DFT results

HfZrPtAu (space group P4mm, No. 99) was studied in WC (remark: doubtful: it includes the strain energy of another functional's geometry), where its mixing enthalpy with respect to P4mm HfZrAu2 and P4mm HfZrPt2 equals 4.514 meV atom⁻¹.